First-principles data

Formula; Space group; System; Functional; Remark; Result
magnesia; -; Na_Mg-B_Mg, in the q = 0 charge state; r²SCAN; -; "Bader charge of one Mg atom 3.8 Å from the defect center 1.67 e; Bader charge of one O atom 3.8 Å from the defect center -1.64 e; Bader charge of one O atom 3.9 Å from the defect center -1.64 e; Bader charge of one Mg atom 4.1 Å from the defect center 1.67 e; Bader charge of one Mg atom 4.5 Å from the defect center 1.67 e"
indium(III) phosphide; -; V_P-Mg_In, charge 0, atom: Mg with 3 P at 2.45 to 2.46 Å, part of the defect; r²SCAN; the vacancy's electrons may be shared out unevenly; ground-state Bader charge of Mg 1.51 e
4H-carborundum; -; pair made of a vanadium dopant on a Si site and a Mg dopant on a Si site, 4H polytype, charge -1, on the Si site with 4 C at 1.88 to 1.89 Å and the Si site with 4 C at 1.89 to 1.90 Å, atom: Mg with 4 C at 2.07 to 2.14 Å, part of the defect; r²SCAN; -; ground-state Bader charge of Mg 1.57 e
niobium disilicide; P6_222; Mg diffusing by the vacancy mechanism, substitutional on the Si site, paired with V_Si; r²SCAN; -; "q_Bader(Mg) at the transition state 1.55 e; magnetic moment of Mg at the transition state 0 μ_B; saddle-point relaxation volume 6.7 Å³; shortest Mg–Si separation in the transition-state geometry 2.58 angstrom; shortest Mg–Nb separation in the transition-state geometry 2.72 angstrom"
monoclinic zirconium oxide; P2_1/c; Nb_Zr-Mg_Zr, charge -1, atom: Mg with 7 O at 2.08 to 2.48 Å, part of the defect; r²SCAN; -; ground-state Bader charge of Mg 1.72 e
h-boron nitride; P6_3/mmc; N_B-Mg_B, at the measured lattice, charge +1, atom: Mg with 4 N at 1.88 to 2.16 Å, part of the defect; r²SCAN; -; ground-state Bader charge of Mg 1.62 e
amorphous W36Si14N50 with one added Mg atom; -; relaxation started from the biggest holes in the network, averaged over sites; r²SCAN; a learned potential made the glass; "Bader charge of Mg at its equilibrium site 1.73 e; volume assigned to magnesium at rest by Bader partitioning of the charge density 5.5 Å³; Mg magnetic moment at the energy minimum 0 μ_B; nearest-neighbour distance from Mg at its equilibrium position 2.09 angstrom"
bare (111)-oriented palladium surface; -; "Mg atom (in C5H5Mg; bonded to 5 C, and to 3 Pd of the surface) of reacted MgCp2 (split into C5H5Mg (on Pd) and C5H5 (on Pd)), adsorbed at an areal density of 0.95/nm²"; r2SCAN on r2SCAN+rVV10 geometries; other products may be lower; "ground-state Bader charge of Mg 1.57 e; q_Bader(Mg) with the core hole (hole charge included) 1.57 e; adsorbate Bader electron gain in the core-hole state (overstates charge transfer) 0.94"